Computed values

Q: What does HSE06 give for monoclinic ZnNaKS2 (space group C2/c, No. 15)?
A: The effective mass of electrons is 0.29 m₀.